Calculated properties

When SiH2OC(CH3)(CHC(CH3)(O))(ads) → SiHOC(CH3)(CHC(CH3)(O))(ads) + H(ads) on Ir(100) is calculated with r2SCAN+rVV10//rev-vdW-DF2 (remark: not checked against measurements), the reaction energy (each species adsorbed separately) is -1.29 eV. We ran rev-vdW-DF2 on the elementary step CHCHCCHC* + * → CHCCHC* + CH* on Rh(100) (remark: not checked against measurements) and found that its reaction energy (each species adsorbed separately) is -0.61 eV. We ran RPBE//r2SCAN+rVV10 on the reaction H* + Br* → HBr(g) (recombinative desorption) at the two atoms of one dimer (Ge-H and Sn-Br) on Ge(001)-(2×1):H surface, apart from the reacting sites (2.56 nm² simulation cell) (remark: not checked against measurements) and found that its reaction energy (to the separated products) is 1.47 eV, its reaction energy (to the adsorbed products, before desorption) is 1.48 eV and its desorption energy of the gaseous product is -0.01 eV. When the reaction Al-N + HCl → Al-Cl + H-N of one molecule with one Al-N bond in Al3O3N in non-crystalline form (at one 1.97 Å bond picked for a low transition state and for a low product, with the attacked Al bonded to 2 O and 2 N, and the leaving N to 4 Al at angles of 106°, 113° and 117° to the bond) is calculated with rev-vdW-DF2 on r2SCAN+rVV10 geometries (remark: the same calculation in r2SCAN+rVV10 missed its lab check on reaction energies; a learned potential made the glass; other bonds change too; the search is unsure in glasses with a metal; the molecule falls apart with no barrier; includes a lasting rearrangement of the glass), the reaction energy (from the free gas and the empty glass, negative if favourable) is 0.09 eV. When the reaction SiH3CH3* → CH3* + SiH3* on Mo/Si-terminated tetragonal MoSi2(110) is calculated with rev-vdW-DF2 (remark: not checked against measurements), the reaction energy (each species adsorbed separately) is 0.50 eV. When the etch step (*Ge)SiHF2 → *GeF + SiHF(g) (SiHF leaving) on H-terminated Ge(111) (one H per surface Ge atom) (lateral cell size: 1.25 nm²) is calculated with HSE06-D3(BJ)//r2SCAN+rVV10 with a CCSD(T) cluster correction (remark: r2SCAN+rVV10 missed its lab check on desorption), the reaction energy (to the separated products) is 3.61 eV. When the reaction SiHCl3* → SiHCl2* + Cl* on Si-terminated NbSi2(10-12) precovered with 6.5 Br per nm² (1.53 nm² cell) is calculated with rev-vdW-DF2 (remark: not checked against measurements; the surface itself rearranges), the reaction energy (each species adsorbed separately) is 0.69 eV. We ran optB88-vdW//rev-vdW-DF2 on the reaction AlH* → Al* + H* on the Al/Ru-terminated RuAl(110) surface (remark: this method puts whole depositions too far uphill) and found that its reaction energy (each species adsorbed separately) is -0.23 eV. When the reaction Al(CH3CH(CH2)CH3)2(dmap)* → Al(CH3CH(CH2)CH3)(dmap)* + CH3CH(CH2)CH3* on Al-terminated Ni2Al3(10-11) (dmap: 1-dimethylamino-2-propoxide) is calculated with RPBE//rev-vdW-DF2 (remark: this method puts whole depositions too far uphill), the reaction energy (each species adsorbed separately) is -0.96 eV. When the surface reaction N2H4(ads) → 2 NH2(ads) on Mo(321) with (CH3)3CN preadsorbed at a coverage of 3.0 nm⁻² (periodic surface cell of 1.67 square nanometres) is calculated with RPBE//rev-vdW-DF2 (remark: not checked against measurements; the layer has a lower arrangement that the search missed; the search may have missed a lower arrangement of the layer), the reaction energy (each species adsorbed separately) is -3.38 eV. When the surface reaction Cu(CH3CH(CH2)CH3)(ad) → Cu(ad) + CH3CH(CH2)CH3(ad) on Al/Cu-terminated η2-CuAl (001) in the b < c < a axis convention is calculated with rev-vdW-DF2 (remark: this method puts whole depositions too far uphill), the reaction energy (each species adsorbed separately) is 0.03 eV. When the decomposition Si3H8* → SiH3SiH2* + SiH3* at 0.6 iPr-dad nm⁻² precoverage on Co/Si-terminated CoSi(100) (1.56 nm² cell, iPr-dad: 1,4-diisopropyl-1,4-diazabutadiene) is calculated with RPBE//rev-vdW-DF2 (remark: not checked against measurements; an adsorbate has partly split; an adsorbed state may be short-lived; it may split as it lands), the reaction energy (each species adsorbed separately) is -0.55 eV.